Simulation summary

| crystal | space group | functional | result |
|---|---|---|---|
| cubic TaIr$_7$ | #225 | DFT-r2SCAN | rms vibrational amplitude of tantalum along a single axis at T = 298 K 0.049 angstrom; rms vibrational amplitude of iridium along a single axis at T = 298 K 0.049 angstrom |
| cubic gallium arsenide | - | DFT-r2SCAN | rms vibrational amplitude of gallium along a single axis at T = 298 K 0.092 angstrom; rms vibrational amplitude of arsenic along a single axis at T = 298 K 0.084 angstrom |
| monoclinic ScIrO$_4$ | #14 | DFT-r2SCAN | rms vibrational amplitude of scandium along a single axis at T = 298 K 0.071 angstrom; rms vibrational amplitude of iridium along a single axis at T = 298 K 0.051 angstrom; rms vibrational amplitude of oxygen along a single axis at T = 298 K 0.076 angstrom |
| tetragonal Cu$_2$MnSnTe$_4$ | #121 | r2SCAN+rVV10 | rms vibrational amplitude of copper along a single axis at T = 298 K 0.140 angstrom; rms vibrational amplitude of manganese along a single axis at T = 298 K 0.129 angstrom; rms vibrational amplitude of tin along a single axis at T = 298 K 0.113 angstrom; rms vibrational amplitude of tellurium along a single axis at T = 298 K 0.116 angstrom |
| LaAsTe | Pnma | r2SCAN+rVV10 | rms vibrational amplitude of lanthanum along a single axis at T = 298 K 0.082 angstrom; rms vibrational amplitude of arsenic along a single axis at T = 298 K 0.091 angstrom; rms vibrational amplitude of tellurium along a single axis at T = 298 K 0.089 angstrom |
| monoclinic vanadium sesquioxide | #15 | r2SCAN+U | rms vibrational amplitude of vanadium along a single axis at T = 298 K 0.058 angstrom; rms vibrational amplitude of oxygen along a single axis at T = 298 K 0.068 angstrom |
| tetragonal Ti$_2$FePtSb$_2$ | #122 | DFT-r2SCAN | rms vibrational amplitude of titanium along a single axis at T = 298 K 0.069 angstrom; rms vibrational amplitude of iron along a single axis at T = 298 K 0.065 angstrom; rms vibrational amplitude of platinum along a single axis at T = 298 K 0.063 angstrom; rms vibrational amplitude of antimony along a single axis at T = 298 K 0.064 angstrom |
| triclinic CaSi$_2$B$_2$O$_8$ | #2 | DFT-r2SCAN | rms vibrational amplitude of calcium along a single axis at T = 298 K 0.096 angstrom; rms vibrational amplitude of silicon along a single axis at T = 298 K 0.055 angstrom; rms vibrational amplitude of boron along a single axis at T = 298 K 0.061 angstrom; rms vibrational amplitude of oxygen along a single axis at T = 298 K 0.060 angstrom |
| ThCr2Si2-type YIr$_2$Si$_2$ | - | DFT-r2SCAN | rms vibrational amplitude of yttrium along a single axis at T = 298 K 0.071 angstrom; rms vibrational amplitude of iridium along a single axis at T = 298 K 0.055 angstrom; rms vibrational amplitude of silicon along a single axis at T = 298 K 0.062 angstrom |
| vacancy-ordered double perovskite cesium tellurium chloride | - | r2SCAN+rVV10 | rms vibrational amplitude of cesium along a single axis at T = 298 K 0.165 angstrom; rms vibrational amplitude of tellurium along a single axis at T = 298 K 0.129 angstrom; rms vibrational amplitude of chlorine along a single axis at T = 298 K 0.166 angstrom |
| LiHoGe | P-62m | DFT-r2SCAN | rms vibrational amplitude of lithium along a single axis at T = 298 K 0.110 angstrom; rms vibrational amplitude of holmium along a single axis at T = 298 K 0.082 angstrom; rms vibrational amplitude of germanium along a single axis at T = 298 K 0.081 angstrom |
| Co2Si(P2O7)2 | C2/c | r2SCAN+U | rms vibrational amplitude of cobalt along a single axis at T = 298 K 0.084 angstrom; rms vibrational amplitude of silicon along a single axis at T = 298 K 0.067 angstrom; rms vibrational amplitude of phosphorus along a single axis at T = 298 K 0.073 angstrom; rms vibrational amplitude of oxygen along a single axis at T = 298 K 0.098 angstrom |
| rhombohedral CuFe$_2$Rh$_3$S$_8$ | #160 | DFT-r2SCAN | rms vibrational amplitude of copper along a single axis at T = 298 K 0.093 angstrom; rms vibrational amplitude of iron along a single axis at T = 298 K 0.088 angstrom; rms vibrational amplitude of rhodium along a single axis at T = 298 K 0.067 angstrom; rms vibrational amplitude of sulfur along a single axis at T = 298 K 0.077 angstrom |
| orthorhombic InGa$_2$N$_3$ | #36 | DFT-r2SCAN | rms vibrational amplitude of indium along a single axis at T = 298 K 0.066 angstrom; rms vibrational amplitude of gallium along a single axis at T = 298 K 0.061 angstrom; rms vibrational amplitude of nitrogen along a single axis at T = 298 K 0.066 angstrom |
| Mg2In2Se5 | P-3m1 | r2SCAN+rVV10 | rms vibrational amplitude of magnesium along a single axis at T = 298 K 0.132 angstrom; rms vibrational amplitude of indium along a single axis at T = 298 K 0.123 angstrom; rms vibrational amplitude of selenium along a single axis at T = 298 K 0.118 angstrom |
| orthorhombic BiAl2SbO8 | Cmmm, orthorhombic | DFT-r2SCAN | rms vibrational amplitude of bismuth along a single axis at T = 298 K 0.053 angstrom; rms vibrational amplitude of aluminum along a single axis at T = 298 K 0.060 angstrom; rms vibrational amplitude of antimony along a single axis at T = 298 K 0.049 angstrom; rms vibrational amplitude of oxygen along a single axis at T = 298 K 0.069 angstrom |
| monoclinic Cu$_2$HgGeSeS$_3$ | #8 | DFT-r2SCAN | rms vibrational amplitude of copper along a single axis at T = 298 K 0.133 angstrom; rms vibrational amplitude of mercury along a single axis at T = 298 K 0.146 angstrom; rms vibrational amplitude of germanium along a single axis at T = 298 K 0.091 angstrom; rms vibrational amplitude of selenium along a single axis at T = 298 K 0.102 angstrom; rms vibrational amplitude of sulfur along a single axis at T = 298 K 0.102 angstrom |
| orthorhombic YScS$_3$ | #62 | DFT-r2SCAN | rms vibrational amplitude of yttrium along a single axis at T = 298 K 0.092 angstrom; rms vibrational amplitude of scandium along a single axis at T = 298 K 0.094 angstrom; rms vibrational amplitude of sulfur along a single axis at T = 298 K 0.089 angstrom |
| NiTi4(PO4)6 | R-3 | r2SCAN+U | rms vibrational amplitude of nickel along a single axis at T = 298 K 0.080 angstrom; rms vibrational amplitude of titanium along a single axis at T = 298 K 0.066 angstrom; rms vibrational amplitude of phosphorus along a single axis at T = 298 K 0.067 angstrom; rms vibrational amplitude of oxygen along a single axis at T = 298 K 0.097 angstrom |
| trigonal SrMg$_5$Bi$_4$ | #164 | r2SCAN+rVV10 | rms vibrational amplitude of strontium along a single axis at T = 298 K 0.116 angstrom; rms vibrational amplitude of magnesium along a single axis at T = 298 K 0.136 angstrom; rms vibrational amplitude of bismuth along a single axis at T = 298 K 0.115 angstrom |
| cubic Zn$_4$B$_6$O$_{12}$Te | #217 | DFT-r2SCAN | rms vibrational amplitude of zinc along a single axis at T = 298 K 0.076 angstrom; rms vibrational amplitude of boron along a single axis at T = 298 K 0.062 angstrom; rms vibrational amplitude of oxygen along a single axis at T = 298 K 0.068 angstrom; rms vibrational amplitude of tellurium along a single axis at T = 298 K 0.079 angstrom |
| tetragonal Pd$_5$AgP | #123 | DFT-r2SCAN | rms vibrational amplitude of palladium along a single axis at T = 298 K 0.083 angstrom; rms vibrational amplitude of silver along a single axis at T = 298 K 0.082 angstrom; rms vibrational amplitude of phosphorus along a single axis at T = 298 K 0.079 angstrom |
| Dy3TaO7 | C2221 | DFT-r2SCAN | rms vibrational amplitude of dysprosium along a single axis at T = 298 K 0.069 angstrom; rms vibrational amplitude of tantalum along a single axis at T = 298 K 0.058 angstrom; rms vibrational amplitude of oxygen along a single axis at T = 298 K 0.088 angstrom |
| rhombohedral MgCrF$_6$ | #148 | r2SCAN+U | rms vibrational amplitude of magnesium along a single axis at T = 298 K 0.088 angstrom; rms vibrational amplitude of chromium along a single axis at T = 298 K 0.076 angstrom; rms vibrational amplitude of fluorine along a single axis at T = 298 K 0.110 angstrom |